According to ωB97X-D3(BJ), gaseous Ta(vinyl)Cl4⁺ (doublet, rearranged, cation of: tetrachloro(vinyl)tantalum) has a q_Hirshfeld(Ta) of 0.64 e, a min. signed Hirshfeld charge on one Cl atom of -0.02 e, a highest Hirshfeld charge on any Cl atom of 0.20 e, a Hirshfeld spin density on Ta of 0.42, a lowest Hirshfeld spin population on a single Cl atom of 0.03 and a highest Hirshfeld atomic spin density on any Cl atom of 0.09.